DFT results

We ran LAK on r2SCAN geometries on an O atom (bonded to 2 Ga and 2 Zn; to 1 Ga and 2 Zn without the defect; 1.67 Å from the defect) at an O vacancy holding one H (charge +1; as H on metal; the missing O was bonded to 2 Ga and 1 Zn; nearest metals Ga at 1.6 Å, Ga at 2.0 Å, Zn at 2.5 Å, Zn at 3.1 Å and Zn at 3.3 Å) in amorphous Ga-Zn mixed oxide with a molar Ga-to-Zn ratio of 1:1 (remark: such values missed their lab check; a learned potential made the glass) and found that its ¹⁷O quadrupole coupling C_Q (eQV_zz/h) is 1.85 MHz. We ran HSE06 on r2SCAN geometries on an O atom (bonded to 3 In and 1 Zn at 1.96 to 2.42 Å) in amorphous In-Zn mixed oxide with a molar In-to-Zn ratio of 2:1 (quenched, defect-free, sample ID 8) (remark: such values missed their lab check; a learned potential made the glass; the sign means little, as η is near 1) and found that its ¹⁷O quadrupole coupling C_Q (eQV_zz/h) is -2.69 MHz. When an O atom (bonded to 3 In and 1 Zn at 2.12 to 2.20 Å) in amorphous In-Ga-Zn oxide (In:Ga:Zn = 5:1:6) (defect-free, quenched sample 6) is calculated with HSE06 on r2SCAN geometries (remark: such values missed their lab check; a learned potential made the glass), the ¹⁷O quadrupole coupling C_Q (eQV_zz/h) is -2.66 MHz. When an O atom (of a hydroxyl; neighbours Zn at 1.94 Å (which has 5 O), Zn at 1.97 Å (5 O); H at 0.966 Å; 0.97 Å from the defect) at interstitial H (charge -1; as a hydroxyl; nearest metals Zn at 2.3 Å, Zn at 2.4 Å, Ga at 2.7 Å, Zn at 2.9 Å and Ga at 3.0 Å) in a-InGaZnO (In:Ga:Zn = 2:1:3) is calculated with DFT (r2SCAN) (remark: such values missed their lab check; a learned potential made the glass; it may ionize in a larger cell; metals trap two of the electrons, and in HSE06 such forms are almost never as stable as charge +1), the ¹⁷O quadrupole coupling C_Q (eQV_zz/h) is -7.54 MHz and the EFG asymmetry parameter η is 0.61. We ran DFT (r2SCAN) on an O atom (bonded to 2 Ga and 1 Zn; 3.74 Å from the defect) at an O vacancy holding one H (charge -1; as H on metal; the missing O was bonded to 3 Ga; nearest metals Ga at 1.9 Å, Ga at 2.0 Å, Ga at 2.5 Å, Ga at 2.9 Å and Zn at 3.0 Å) in amorphous Ga-Zn mixed oxide with a molar Ga-to-Zn ratio of 5:1 (remark: such values missed their lab check; a learned potential made the glass; metals trap two of the electrons; includes a lasting rearrangement of the glass) and found that its ¹⁷O quadrupole coupling C_Q (eQV_zz/h) is 4.55 MHz and its EFG asymmetry parameter η is 0.71. When an O atom (bonded to 4 Ga; to 3 Ga without the defect; 3.72 Å from the defect) at interstitial H (charge -1; as a hydroxyl; nearest metals Ga at 2.4 Å, Ga at 2.6 Å, Ga at 3.0 Å, Ga at 3.4 Å and Ga at 3.4 Å) in amorphous Ga2O3 (a-Ga2O3) is calculated with DFT (r2SCAN) (remark: such values missed their lab check; a learned potential made the glass; metals trap two of the electrons; includes a lasting rearrangement of the glass), the ¹⁷O quadrupole coupling C_Q (eQV_zz/h) is 3.52 MHz and the EFG asymmetry parameter η is 0.31. When an O atom (bonded to 1 In and 2 Ga at 1.84 to 2.05 Å) in amorphous In-Ga oxide (In:Ga = 1:1) (defect-free, quenched sample 8) is calculated with DFT (r2SCAN) (remark: such values missed their lab check; a learned potential made the glass), the ¹⁷O quadrupole coupling C_Q (eQV_zz/h) is 5.30 MHz and the EFG asymmetry parameter η is 0.22. When an O atom (bonded to 1 In and 2 Ga; 3.52 Å from the defect) at interstitial H (charge +1; as a hydroxyl; nearest metals Ga at 2.4 Å, Ga at 2.4 Å, Zn at 2.6 Å, Zn at 2.7 Å and In at 2.8 Å) in a-InGaZnO (In:Ga:Zn = 1:2:1) is calculated with DFT (r2SCAN) (remark: such values missed their lab check; a learned potential made the glass), the ¹⁷O quadrupole coupling C_Q (eQV_zz/h) is 5.42 MHz and the EFG asymmetry parameter η is 0.53. We ran LAK on r2SCAN geometries on an O atom (bonded to 1 In and 2 Zn; 3.93 Å from the defect) at an O vacancy with one H 3.4 Å away (charge -1; as H on metal; the missing O was bonded to 4 Zn; the metals nearest to the vacant site are In at 1.8 Å, Zn at 1.9 Å, Zn at 1.9 Å, Zn at 2.7 Å and Zn at 3.1 Å) in amorphous In-Zn mixed oxide with a molar In-to-Zn ratio of 1:3 (remark: such values missed their lab check; a learned potential made the glass; it may ionize in a larger cell; metals trap two of the electrons, and in HSE06 such forms are almost never as stable as charge +1; the sign means little, as η is near 1) and found that its ¹⁷O quadrupole coupling C_Q (eQV_zz/h) is 2.39 MHz. When an O atom (bonded to 3 In; 3.91 Å from the defect) at interstitial H (charge -1; as a hydroxyl; nearest metals In at 2.6 Å, In at 2.7 Å, In at 2.8 Å, In at 3.5 Å and In at 3.6 Å) in amorphous In2O3 (a-In2O3) is calculated with HSE06 on r2SCAN geometries (remark: such values missed their lab check; a learned potential made the glass; the structure isn't a minimum in HSE06; it may ionize in a larger cell; metals trap two of the electrons, and in HSE06 such forms are almost never as stable as charge +1; includes a lasting rearrangement of the glass), the ¹⁷O quadrupole coupling C_Q (eQV_zz/h) is 5.96 MHz. When an O atom (bonded to 1 In, 1 Ga and 2 Zn at 1.90 to 2.33 Å) in a-InGaZnO (In:Ga:Zn = 1:3:2) (quenched, defect-free, sample ID 6) is calculated with HSE06 on r2SCAN geometries (remark: such values missed their lab check; a learned potential made the glass), the ¹⁷O quadrupole coupling C_Q (eQV_zz/h) is 4.70 MHz. We ran LAK on r2SCAN geometries on an O atom (bonded to 2 Ga and 1 Zn; 3.06 Å from the defect) at interstitial H (charge -1; as H on metal; nearest metals Zn at 1.6 Å, Zn at 1.7 Å, Zn at 2.9 Å, Zn at 3.1 Å and Ga at 3.2 Å) in amorphous Ga-Zn mixed oxide with a molar Ga-to-Zn ratio of 1:2 (remark: such values missed their lab check; a learned potential made the glass; usually not the lowest form at this charge) and found that its ¹⁷O quadrupole coupling C_Q (eQV_zz/h) is 3.70 MHz. When an O atom (bonded to 3 In; to 2 In and 1 Ga without the defect; 3.06 Å from the defect) at interstitial H (charge +1; as a hydroxyl; nearest metals In at 2.4 Å, In at 2.6 Å, Ga at 2.8 Å, In at 2.8 Å and In at 3.0 Å) in amorphous In-Ga mixed oxide with a molar In-to-Ga ratio of 3:1 is calculated with LAK on r2SCAN geometries (remark: such values missed their lab check; a learned potential made the glass; includes a lasting rearrangement of the glass), the ¹⁷O quadrupole coupling C_Q (eQV_zz/h) is 4.43 MHz. We ran LAK on r2SCAN geometries on an O atom (bonded to 2 In, 1 Ga and 1 Zn; 3.48 Å from the defect) at an O vacancy with one H 4.4 Å away (charge +1; as H on metal; the missing O was bonded to 2 Ga and 1 Zn; the metals nearest to the vacant site are Ga at 1.8 Å, Ga at 2.0 Å, Zn at 2.7 Å, Zn at 2.9 Å and Zn at 3.2 Å) in amorphous InGaZnO4 generated with a cooling rate of 3 K/ps (remark: such values missed their lab check; a learned potential made the glass; the sign means little, as η is near 1) and found that its ¹⁷O quadrupole coupling C_Q (eQV_zz/h) is -2.09 MHz. When an O atom (bonded to 2 In and 2 Zn; 3.22 Å from the defect) at an O vacancy (charge +2; the missing O was bonded to 2 In and 2 Zn; nearest metals Zn at 2.3 Å, In at 2.3 Å, In at 2.3 Å, Zn at 2.8 Å and Zn at 3.2 Å) in a-InGaZnO (In:Ga:Zn = 1:1:2) is calculated with HSE06 on r2SCAN geometries (remark: such values missed their lab check; a learned potential made the glass), the ¹⁷O quadrupole coupling C_Q (eQV_zz/h) is 1.90 MHz. When an O atom (bonded to 2 Ga and 1 Zn; 3.38 Å from the defect) at interstitial H (charge +1; as a hydroxyl; nearest metals Ga at 2.2 Å, Ga at 2.4 Å, Ga at 2.6 Å, Ga at 3.1 Å and Zn at 3.3 Å) in amorphous Ga-Zn mixed oxide with a molar Ga-to-Zn ratio of 2:1 is calculated with DFT (r2SCAN) (remark: such values missed their lab check; a learned potential made the glass), the ¹⁷O quadrupole coupling C_Q (eQV_zz/h) is 6.38 MHz and the EFG asymmetry parameter η is 0.25. We ran DFT (r2SCAN) on an O atom (bonded to 1 Ga and 3 Zn; 1.71 Å from the defect) at an O vacancy holding two H (charge +2; as one H on metal and a hydroxyl; the missing O was bonded to 4 Zn; nearest metals Zn at 1.9 Å, Zn at 2.0 Å, Zn at 2.4 Å, Zn at 2.7 Å and Zn at 3.5 Å) in amorphous Ga-Zn mixed oxide with a molar Ga-to-Zn ratio of 1:5 (remark: such values missed their lab check; a learned potential made the glass) and found that its ¹⁷O quadrupole coupling C_Q (eQV_zz/h) is -3.37 MHz and its EFG asymmetry parameter η is 0.46. We ran DFT (r2SCAN) on an O atom (bonded to 2 In and 1 Zn; 3.07 Å from the defect) at an O vacancy (charge 0; the missing O was bonded to 3 In; nearest metals In at 1.6 Å, In at 1.9 Å, In at 2.1 Å, In at 3.6 Å and In at 3.6 Å) in amorphous In-Zn mixed oxide with a molar In-to-Zn ratio of 5:1 (remark: such values missed their lab check; a learned potential made the glass) and found that its ¹⁷O quadrupole coupling C_Q (eQV_zz/h) is 2.25 MHz and its EFG asymmetry parameter η is 0.57. When an O atom (bonded to 2 In and 2 Ga at 1.90 to 2.49 Å) in amorphous In-Ga oxide (In:Ga = 1:2) (defect-free, quenched sample 6) is calculated with DFT (r2SCAN) (remark: such values missed their lab check; a learned potential made the glass), the ¹⁷O quadrupole coupling C_Q (eQV_zz/h) is -3.45 MHz and the EFG asymmetry parameter η is 0.81. When an O atom (bonded to 2 In and 2 Zn at 2.05 to 2.22 Å) in a-InGaZnO (In:Ga:Zn = 3:2:1) (quenched, defect-free, sample ID 5) is calculated with DFT (r2SCAN) (remark: such values missed their lab check; a learned potential made the glass), the ¹⁷O quadrupole coupling C_Q (eQV_zz/h) is 2.72 MHz and the EFG asymmetry parameter η is 0.53. When an O atom (bonded to 4 In; 3.67 Å from the defect) at interstitial H (charge -1; as H on metal; nearest metals Zn at 1.8 Å, In at 2.0 Å, In at 2.1 Å, Zn at 2.9 Å and Zn at 2.9 Å) in amorphous In-Zn mixed oxide with a molar In-to-Zn ratio of 1:2 is calculated with DFT (r2SCAN) (remark: such values missed their lab check; a learned potential made the glass; usually not the lowest form at this charge; includes a lasting rearrangement of the glass; the sign means little, as η is near 1), the ¹⁷O quadrupole coupling C_Q (eQV_zz/h) is 1.21 MHz and the EFG asymmetry parameter η is 0.90. We ran LAK on r2SCAN geometries on an O atom (bonded to 1 In, 1 Ga and 1 Zn; 2.03 Å from the defect) at interstitial H (charge +1; as a hydroxyl; nearest metals Zn at 2.5 Å, In at 2.5 Å, In at 2.8 Å, In at 2.9 Å and Ga at 2.9 Å) in a-InGaZnO (In:Ga:Zn = 3:1:2) (remark: such values missed their lab check; a learned potential made the glass) and found that its ¹⁷O quadrupole coupling C_Q (eQV_zz/h) is 3.50 MHz. We ran DFT (r2SCAN) on an O atom (bonded to 2 In and 1 Ga; 3.28 Å from the defect) at interstitial H (charge -1; as a hydroxyl; nearest metals Zn at 2.4 Å, In at 2.6 Å, In at 2.7 Å, In at 3.0 Å and In at 3.3 Å) in a-InGaZnO (In:Ga:Zn = 4:1:1) (remark: such values missed their lab check; a learned potential made the glass; metals trap two of the electrons, and in HSE06 such forms are almost never as stable as charge +1; includes a lasting rearrangement of the glass) and found that its ¹⁷O quadrupole coupling C_Q (eQV_zz/h) is 4.93 MHz and its EFG asymmetry parameter η is 0.04. We ran HSE06 on r2SCAN geometries on an O atom (bonded to 2 In and 1 Ga at 1.83 to 2.19 Å) in a-InGaZnO (In:Ga:Zn = 2:3:1) (quenched, defect-free, sample ID 6) (remark: such values missed their lab check; a learned potential made the glass) and found that its ¹⁷O quadrupole coupling C_Q (eQV_zz/h) is 5.76 MHz.